First-principles data

amorphous InGaZnO4 with a low mass density of 5.24 g cm⁻³, O atom (bonded to 1 In and 2 Ga; 3.42 Å from the defect) at interstitial H (charge -1; as a hydroxyl; nearest metals Zn at 2.6 Å, In at 2.7 Å, In at 2.7 Å, Ga at 3.0 Å and Ga at 3.3 Å) by r²SCAN (remark: such values missed their lab check; a learned potential made the glass; metals trap two of the electrons, and in HSE06 such forms are almost never as stable as charge +1; includes a lasting rearrangement of the glass) → nuclear quadrupole coupling constant C_Q of ¹⁷O 4.90 MHz, EFG tensor asymmetry 0.74